Simulation summary

rhombohedral CsSc2PaS4 in R-3m, No. 166; DFT (PBEsol); formation energy -1.79 eV per atom
triclinic Sr16Mn8O29 in P1, No. 1; r2SCAN+U; formation energy -2.77 eV per atom
orthorhombic TiRu2OsAl2 in Cmmm, No. 65; r2SCAN meta-GGA; formation energy -0.73 eV per atom
SbB4As3O16 in P-4; r2SCAN meta-GGA; formation energy -1.80 eV per atom
RbNbO3 in Pm-3m; r2SCAN+rVV10; formation energy -2.75 eV per atom
ZnSbO3Cl in R-3; r2SCAN+rVV10; formation energy -1.42 eV per atom
monoclinic Lu7Pt16Cu8Be in Cm, No. 8; r2SCAN meta-GGA; formation energy -0.84 eV per atom
Se2S in C2; HSE06 hybrid DFT; formation energy 0.04 eV per atom
monoclinic Rb4GeO4 in C2/c, No. 15; HSE06 hybrid DFT; formation energy -1.60 eV per atom
trigonal MnRh2ZnSb in P3m1, No. 156; r2SCAN meta-GGA; formation energy -0.45 eV per atom
A15 W3Si; r2SCAN meta-GGA; formation energy -0.05 eV per atom
Ti4Ni3Pd9 in P63/mmc; r2SCAN meta-GGA; formation energy -0.57 eV per atom